Ru in P63/mmc, Mg-O pair (Mg on Ru's site and interstitial O), 96-site supercell, 1.84 Å apart, sharing no host neighbours, O beside 3 Ru by r²SCAN → change in total relaxation volume on association of the two defects -1.5 Å^3, largest displacement among the host lattice atoms 0.31 Å, q_Bader(Mg) 1.55 e, closest Mg-Ru contact 2.56 Å, displacement of Mg from the ideal lattice site 0.25 Å, q_Bader(O) -1.07 e
Mo in Im-3m, Ni_Mo-O_i pair, 108-site supercell, pair distance 1.95 Å, no shared host neighbors, O coordinated to 5 Mo by r²SCAN → change in total relaxation volume on association of the two defects -2.4 Å^3, largest displacement among the host lattice atoms 0.26 Å, q_Bader(Ni) -0.30 e, closest Ni-Mo contact 2.49 Å, displacement of Ni from the ideal lattice site 0.53 Å, q_Bader(O) -1.24 e